At the PBEsol on HSE06 geometries level, a defect pair of carbon on the aluminum site and gallium on the aluminum site in alpha-aluminum(III) oxide in R-3c (charge +3, spin 1, about C1 symmetry, nucleus: Al with 6 O at 1.83 to 2.00 Å, 3.26 Å from the atom with the most spin) (remark: the sign means little, as η is near 1) shows a ²⁷Al CQ of -3.78 MHz.
According to hybrid DFT (HSE06), a defect pair of hafnium on the aluminum site and sulfur on the nitrogen site in w-aluminium nitride (charge +1, spin 1/2, about Cs symmetry, nucleus: Al with 4 N at 1.86 to 1.90 Å, 3.23 Å from the atom with the most spin, mean of 2 alike) has a ²⁷Al CQ of -2.91 MHz, an asymmetry of the EFG tensor of 0.81, a ∫(ρ↑ − ρ↓) dV over the atom's Voronoi cell of 0.006 electrons, a p-orbital spin population in the atom's PAW sphere of 0.001 electrons and a d-projected spin magnetization within the atom's PAW sphere of 0.001 electrons.